Calculated properties

According to r2SCAN+rVV10, Bi₂Mg₄RbSb in P4/mmm has an electron occupation of the 4p subshell per rubidium atom of 6.0, a barycentre of the filled part of the Rb 4p band referenced to the valence band edge Ev of -11.79 eV, an electron occupation of the 6s subshell per bismuth atom of 1.9, a barycentre of the filled part of the Bi 6s band referenced to the valence band edge Ev of -10.12 eV, an electron occupation of the 6p subshell per bismuth atom of 4.7 and a barycentre of the filled part of the Bi 6p band referenced to the valence band edge Ev of -1.45 eV. According to r2SCAN+U, Ga₂NiGeO₆ in C2/c has an electron occupation of the 3d subshell per nickel atom of 8.2, a barycentre of the filled part of the Ni 3d band referenced to the valence band edge Ev of -2.22 eV, an electron occupation of the 4s subshell per gallium atom of 0.5, a barycentre of the filled part of the Ga 4s band referenced to the valence band edge Ev of -6.39 eV, an electron occupation of the 4p subshell per gallium atom of 0.8 and a barycentre of the filled part of the Ga 4p band referenced to the valence band edge Ev of -4.26 eV. At the r2SCAN level, Ti6RuTe2 in P-62m shows an electron occupation of the 5p subshell per tellurium atom of 4.3 and a band center ε_5p − EF of occupied Te states of -5.30 eV. At the r2SCAN+rVV10 level, C₈H₁₆N₆O₆S₂ in P1̄ shows an electron occupation of the 2p subshell per nitrogen atom of 4.2, a barycentre of the filled part of the N 2p band referenced to the valence band edge Ev of -4.71 eV, an electron occupation of the 3p subshell per sulfur atom of 1.5 and a barycentre of the filled part of the S 3p band referenced to the valence band edge Ev of -6.25 eV. At the r2SCAN level, iridium(IV) oxide in Pa3̄ shows an electron occupation of the 5d subshell per iridium atom of 6.8, a band center ε_5d − EF of occupied Ir states of -3.64 eV, an electron occupation of the 2p subshell per oxygen atom of 4.8 and a band center ε_2p − EF of occupied O states of -5.54 eV. At the r2SCAN level, MnMg₂YH₈ in P3̄m1 shows an electron occupation of the 4d subshell per yttrium atom of 1.9, a barycentre of the filled part of the Y 4d band referenced to the valence band edge Ev of -3.77 eV, an electron occupation of the 3d subshell per manganese atom of 6.5, a barycentre of the filled part of the Mn 3d band referenced to the valence band edge Ev of -1.03 eV, an electron occupation of the 1s subshell per hydrogen atom of 1.3 and a barycentre of the filled part of the H 1s band referenced to the valence band edge Ev of -4.45 eV. At the r2SCAN level, Nb3Mo2Fe in Cmmm shows an electron occupation of the 4d subshell per niobium atom of 4.2, a band center ε_4d − EF of occupied Nb states of -2.27 eV, an electron occupation of the 4d subshell per molybdenum atom of 5.3, a band center ε_4d − EF of occupied Mo states of -2.15 eV, an electron occupation of the 3d subshell per iron atom of 6.7 and a band center ε_3d − EF of occupied Fe states of -2.28 eV. According to r2SCAN, Sc₆BiSe₃S₂ in C2/m has an electron occupation of the 4p subshell per selenium atom of 4.8, a band center ε_4p − EF of occupied Se states of -4.91 eV, an electron occupation of the 3p subshell per sulfur atom of 4.7 and a band center ε_3p − EF of occupied S states of -5.82 eV. According to r2SCAN, La2Au6Zn in P-3m1 has an electron occupation of the 3d subshell per zinc atom of 10 and a band center ε_3d − EF of occupied Zn states of -7.48 eV. At the r2SCAN level, KPaV2O8 in P-3m1 shows an electron occupation of the 3p subshell per potassium atom of 6.0, a barycentre of the filled part of the K 3p band referenced to the valence band edge Ev of -10.93 eV, an electron occupation of the 6d subshell per protactinium atom of 1.5, a barycentre of the filled part of the Pa 6d band referenced to the valence band edge Ev of -2.87 eV, an electron occupation of the 5f subshell per protactinium atom of 1.5 and a barycentre of the filled part of the Pa 5f band referenced to the valence band edge Ev of -1.86 eV. At the r2SCAN level, HfNb2Cr8Al in R3m shows an electron occupation of the 5d subshell per hafnium atom of 3.2, a band center ε_5d − EF of occupied Hf states of -1.93 eV, an electron occupation of the 4d subshell per niobium atom of 4.2, a band center ε_4d − EF of occupied Nb states of -2.22 eV, an electron occupation of the 3d subshell per chromium atom of 5.2 and a band center ε_3d − EF of occupied Cr states of -1.88 eV. At the r2SCAN+rVV10 level, C₆H₆IKO₄S in P2₁/c shows an electron occupation of the 3p subshell per potassium atom of 6.0, a barycentre of the filled part of the K 3p band referenced to the valence band edge Ev of -10.91 eV, an electron occupation of the 1s subshell per hydrogen atom of 0.6, a barycentre of the filled part of the H 1s band referenced to the valence band edge Ev of -5.72 eV, an electron occupation of the 2p subshell per carbon atom of 2.9 and a barycentre of the filled part of the C 2p band referenced to the valence band edge Ev of -4.38 eV.